First-principles data

1. thortveitite-type In2Si2O7: hybrid DFT (HSE06) calculated bandgap energy 4.71 eV
2. ZrNbSe4 (space group #119), -1.5% uniaxial strain parallel to [001]: DFT-PBEsol D(E) averaged from about 0.2 eV below to about 0.2 eV above EF 0.379 states/eV per atom, direction-averaged Drude plasma frequency 3.133 eV, ωp (basal plane) 3.394 eV, orientationally averaged ρλ figure of merit 24.49 10⁻¹⁶ Ω m², bulk resistivity × MFP, basal plane 21.02 10⁻¹⁶ Ω m², ρ × λ parallel to the c axis 36.60 10⁻¹⁶ Ω m²
3. TaPt3Zn2 (space group #123): r2SCAN+D3(BJ)-ATM ΔEf -0.66 eV/atom
4. TiPdGe (space group F-43m): AM05 (remark: without LO-TO splitting) maximum zone-center phonon frequency (no LO-TO splitting) 249 cm^-1
5. AgMg2GaO4 (space group #121), shear strain of +2.25% between the [001] and [100] directions: hybrid DFT (HSE06) (remark: without LO-TO splitting) maximum zone-center phonon frequency (no LO-TO splitting) 657 cm^-1
6. HfZr2B6 (space group #191): DFT (LDA) mean atomic volume 9.8 Å³/atom
7. Sr4ZnCdP2As2 (space group #6): DFT-PBEsol softest optical mode frequency at q = 0 (negative if unstable) 47.71 cm^-1
8. SrAgPt2Sn (space group #119): GAM D(E) averaged from about 0.2 eV below to about 0.2 eV above EF 0.445 states/eV per atom
9. Cs2LaAgBr6 (space group #225): DFT-PBEsol ΔEf -1.73 eV/atom
10. In2Ga3Sb3As2 (space group #160): DFT-PBEsol softest optical mode frequency at q = 0 (negative if unstable) 28.89 cm^-1
11. Mo3N (space group #167), fixed Ti3N cell: HISS calculated bandgap energy 0.00 eV
12. CrAu3 (space group #221): LDA+SOC D(E) averaged from about 0.2 eV below to about 0.2 eV above EF 0.515 states/eV per atom, average Fermi velocity 3.789 10⁵ m/s, maximum atom-resolved spin moment 3.527 μ_B